Computed values

compound; space group; case; theory; electron complexity factor at 600 K and n = 10²¹ cm⁻³; peak σS² along the most favorable axis relative to σS² along the least favorable axis at equal n-type doping (600 K); Fermi surface complexity factor at a hole concentration of 10²¹ cm⁻³ and 600 K; p-type power factor anisotropy at 600 K (best-axis peak over worst-axis value at the same doping)
cesium hexaiodotitanate; Fm-3m; temperature: 600, doping: 21; DFT (r2SCAN); 0.6; 1.0; 3.1; 1.0